Computed values

Task: estimate the HSEsol result for AuGaS2 in Ibam, no. 72.
Answer: electronic permittivity 6.23, lowest optical vibration at Γ 49 cm⁻¹ and highest vibration at Γ, with the longitudinal shift 403 cm⁻¹

Q: What does HSE06, on the structure from r2SCAN+U give for CoTiTa2O8 in Immm?
A: The electronic permittivity is 5.16.

Q: What does r2SCAN meta-GGA give for LiGa2TaN4 in Pc?
A: The electronic permittivity is 5.41, the lowest optical vibration at Γ is 108 cm⁻¹, the highest vibration at Γ, with the longitudinal shift is 846 cm⁻¹ and the mean frequency of the polar vibrations is 427 cm⁻¹.

Task: estimate the r2SCANh result for Rb4NaLu3Ta2O12 in P21212.
Answer: electronic permittivity 3.15, lowest optical vibration at Γ 15 cm⁻¹ and highest vibration at Γ, with the longitudinal shift 728 cm⁻¹

Q: What does r2SCAN meta-GGA give for LiBiS2 in Pnma, no. 62?
A: The electronic permittivity is 6.72, the lowest optical vibration at Γ is 15 cm⁻¹, the highest vibration at Γ, with the longitudinal shift is 426 cm⁻¹ and the mean frequency of the polar vibrations is 108 cm⁻¹.

Task: estimate the r2SCANh result for LiGaTi2O6 in R3, no. 146.
Answer: electronic permittivity 4.63, lowest optical vibration at Γ 217 cm⁻¹ and highest vibration at Γ, with the longitudinal shift 835 cm⁻¹

Task: estimate the r2SCAN+U result for GaVO4 in C2/m, no. 12.
Answer: electronic permittivity 4.13, lowest optical vibration 72 cm⁻¹, highest vibration at Γ, with the longitudinal shift 1075 cm⁻¹, largest principal refractive index 2.06 and largest principal Born charge of V 4.57 e

Task: estimate the HSE06 hybrid DFT result for PbTi3O7 in Cm.
Answer: electronic permittivity 5.20, lowest optical vibration at Γ 43 cm⁻¹ and highest vibration at Γ, with the longitudinal shift 983 cm⁻¹

Q: What does r2SCAN meta-GGA give for Ca2Al2O5 in Ima2, no. 46?
A: The electronic permittivity is 3.21, the lowest optical vibration is 161 cm⁻¹, the highest vibration at Γ, with the longitudinal shift is 900 cm⁻¹ and the polar coupling factor 1/ε∞ − 1/ε0 is 0.225.

Task: estimate the r2SCAN meta-GGA result for TiSnF6 in Cc, no. 9.
Answer: electronic permittivity 2.90, lowest optical vibration at Γ 11 cm⁻¹, highest vibration at Γ, with the longitudinal shift 721 cm⁻¹ and mean frequency of the polar vibrations 32 cm⁻¹